Calculations on IrSi in contact with In2AsP(110) with r²SCAN yield an interface energy of 1.11 J/m².
With r²SCAN, we obtain for Ag on AlP(110) an interface energy of 1.07 J/m².
Calculations on C49-TiSi2 in contact with Si(110), with Pd segregation with r²SCAN yield an interface energy of 0.921 J/m².
With r²SCAN, we obtain for ZrN in contact with BeTe(001) an interface energy of 1.03 J/m².
Calculations on BaGe on Si(111) with r²SCAN yield an interface energy of 0.475 J/m².
With r²SCAN, we obtain for Er in contact with AlGaSb2(110) an interface energy of -1.83 J/m².
Calculations on VSi2 in contact with AlGaSb2(001) with r²SCAN yield an interface energy of 1.72 J/m².
With r²SCAN, we obtain for Dy on AlGaSb2(110) an interface energy of -2.06 J/m².
Calculations on Rh on InAlAs2(110) with r²SCAN yield an interface energy of 0.0417 J/m².
With r²SCAN, we obtain for Pb in contact with AlP(001) an interface energy of 0.890 J/m².
With r²SCAN, we obtain for Ho in contact with ZnSe(001) an interface energy of -2.89 J/m².
With r²SCAN, we obtain for Ru in contact with GaSb(110) an interface energy of 1.01 J/m².
With r²SCAN, we obtain for Tb in contact with AlP(001) an interface energy of -1.91 J/m².
With r²SCAN, we obtain for Mo in contact with GaSb(001) an interface energy of 1.24 J/m².
With r²SCAN, we obtain for Ru2Si on Ga2AsP(001) an interface energy of 0.967 J/m².
With r²SCAN, we obtain for Zr5Si3 in contact with GaP(001) an interface energy of 0.117 J/m².
With r²SCAN, we obtain for ScGe in contact with Si(111) an interface energy of 0.642 J/m².
Calculations on Hf5Si3 on Si(110) with r²SCAN yield an interface energy of 1.04 J/m².
Calculations on Ti5Si3 in contact with AlGaSb2(001) with r²SCAN yield an interface energy of 0.990 J/m².
Calculations on Ir2Si in contact with SiGe(110) with r²SCAN yield an interface energy of -0.0330 J/m².
With r²SCAN, we obtain for Sr in contact with GaP(001) an interface energy of -2.08 J/m².
Calculations on PdSi in contact with InAs(001) with r²SCAN yield an interface energy of 0.637 J/m².
Calculations on CaGe on Ge(111) with r²SCAN yield an interface energy of 0.647 J/m².
With r²SCAN, we obtain for MoSi2 on AlAs(001) an interface energy of 2.19 J/m².
With r²SCAN, we obtain for Rh in contact with BeTe(110) an interface energy of 0.573 J/m².
With r²SCAN, we obtain for Pt in contact with Si(111) an interface energy of -3.44 J/m².
Calculations on PtGe on Ge(001) with r²SCAN yield an interface energy of 0.799 J/m².
With r²SCAN, we obtain for Sr5Si3 in contact with Ge(111) an interface energy of -0.0276 J/m².
With r²SCAN, we obtain for the Ni–Pb bimetal interface an interface energy of 0.625 J/m² and a work of separation of 1.81 J/m².
Calculations on MoSi2 on BeTe(001) with r²SCAN yield an interface energy of 2.32 J/m².
Calculations on Gd in contact with BP(001) with r²SCAN yield an interface energy of -0.920 J/m².
With r²SCAN, we obtain for Mo3Si in contact with InAs(110) an interface energy of 1.72 J/m².